When a T4-type C adatom (directly above a second-layer C) with a dangling bond backed by three Si, near SiO2 on the polar faces of 4H-SiC (0.5 Å into the amorphous SiO2 from interface 1, the Si face, (0001), of 4H-SiC against SiO2, total charge 0, reaction: among the atoms of C• + H2O, a step that breaks Si-C and O-H and forms C-H) is calculated with r²SCAN (remark: one path at one site in one model; a more direct path may be much lower; the start is hardly a minimum; not checked against measurements), the E_a,fwd is 0.00 eV.